First-principles data

We ran HSE03 on B4 MgS and found that its calculated bandgap energy is 4.32 eV.
We ran DFT-r2SCAN on CsHgSe (Cmcm, no. 63) (lattice fixed to that of CsAuSe) and found that its density of states N(E) averaged over approximately EF ± 0.2 eV is 1.011 states/eV per atom.
When osbornite (NTi) ([110]–[001] shear strain: +5.4%) is calculated with GFN1-xTB (tight binding), the lowest optical-branch frequency at the BZ center (negative for an imaginary mode) is 285.5 cm^-1.
When AgCs3O (P63/mmc, no. 194) (ε_biax = -3% in the (10-10) plane) is calculated with HSE06@PBE, the calculated smallest direct gap is 2.567 eV.
When O6Si2Sn (C222, no. 21) (at 3 GPa) is calculated with B3LYP, the calculated bandgap energy is 5.43 eV.
We ran PBE+D3(BJ) on SnCuO2 (P4mm) (remark: doubtful: it relaxed to a cell whose proportions differ from the given one's by over 8%) and found that its enthalpy of formation is -0.82 eV/atom.
When C14 TiZn2 ((0001) biaxial strain, ε∥ = +3%, ε⊥ = 0) is calculated with BLYP, the calculated bandgap energy is 0.00 eV.
We ran revTPSS on FeTe (P63/mmc, no. 194) (lattice fixed to that of MnTe) and found that its magnetization M is 0.00 Bohr magnetons per atom.